Simulation summary

Formula & Symmetry & Method & Remark & Result \\
\hline
tetragonal Na₄GeO₄ & I4̄ & r²SCAN & - & net magnetic moment μ 0.00 Bohr magnetons per atom \\
tetragonal TaNa₃S₄ & P4̄2₁c & r2SCAN+rVV10 & - & cell volume per atom 22.5 Å³/atom \\
vacancy-ordered double perovskite SnK₂Cl₆ & Fm3̄m & r2SCAN+rVV10 & - & calculated VBM–CBM gap 2.86 eV \\
Li2ZrF6 & P42/mnm & r²SCAN & without LO-TO splitting & highest phonon wavenumber at q = 0 (without LO–TO splitting) 619 1/cm \\
cubic BiTlS₂ & Fd3̄m & r2SCAN+rVV10 & - & mh* along the heaviest direction 0.19 m_e; separation ΔE between the top valence band and the next lower band at the hole band edge 0.00 eV; minimum interband spacing to the next-higher band over near-edge electron states 0.00 eV; minimum energy spacing between the highest and second-highest valence bands near the band edge 0.00 eV; m*_max (electrons and holes, all directions) 0.19 m_e \\
cubic ordered Sr₀.₅Ca₀.₅Al₂ & F4̄3m & r2SCAN, for the best-conducting or the mean polarisation & - & lowest plasmon excitation energy (polarization-averaged or polarized along the best-conducting direction) 12.87 eV \\
AuGaAl & F-43m & r²SCAN & - & enthalpy of formation -0.35 eV atom⁻¹ \\
CoH2 & Fm-3m & r²SCAN & - & largest site-resolved magnetic moment 1.32 μB; saturation magnetic polarisation Js 0.00 T; absolute value of the spin polarization at EF 0.0 %; energy of the lowest non-ferromagnetic order relative to the ferromagnetic state -73 meV per magnetic atom \\